Simulation summary

formula & symmetry & system & theory & remark & result \\
\hline
SrF2 & Fm-3m & fluorite-type structure, in shear on (111) along [11-2], other stresses relaxed & r2SCAN meta-GGA & past the first instability in r2SCAN & lowest phonon frequency (over a small supercell's wavevectors without the translations, negative if imaginary, at 24.5% shear strain) -1.28 THz; lowest phonon frequency (over a small supercell's wavevectors without the translations, negative if imaginary, at 28% shear strain) -2.73 THz; lowest phonon frequency (over a small supercell's wavevectors without the translations, negative if imaginary, at 31.5% shear strain) -3.33 THz \\
molybdenum silicide Mo3Si & Pm-3n & Cr3Si-type, uniaxial tension along [111], other stress components relaxed & r2SCAN meta-GGA & - & lowest phonon frequency (over a small supercell's wavevectors without the translations, negative if imaginary, at 17.5% tensile strain) 1.10 THz \\
titanium nitride Ti2N & P42/mnm & anti-rutile-type structure, in tension along [001], other stresses relaxed & r2SCAN meta-GGA & - & lowest phonon frequency (over a small supercell's wavevectors without the translations, negative if imaginary, at 22.5% tensile strain) 2.82 THz \\
RuO2 & P42/mnm & rutile-type structure, in tension along [110], other stresses relaxed & r2SCAN meta-GGA & run without spin, though a magnetic state lies lower at the highest stress & lowest phonon frequency (over a small supercell's wavevectors without the translations, negative if imaginary, at 2.5% tensile strain) 1.63 THz \\